{"compound": "Rb3Y3HfSe8", "space_group": "R-3m", "method": "HSE06", "calculated band gap [eV]": 2.35}
{"compound": "CoAsTe", "space_group": "Pmn21", "method": "r2SCAN", "bulk modulus [GPa]": 114}